DFT results

Compound & Case & Theory & Result \\
\hline
h-BN & N-on-B antisite neighboring a substitutional Mg impurity at the B site, C1-symmetric configuration, charge 0, at the experimental lattice & DFT-PBEsol & bond length N-N (the shortest at the defect) 1.318 Å \\
wurtzite GaN & interstitial N neighboring a substitutional B impurity at the Ga site, q = +1, point group Cs & PBEsol at r²SCAN's lattice & bond length N-N (at the defect) 1.273 Å; mean distance from B to 4 N neighbours (for the defect's B) 1.617 Å \\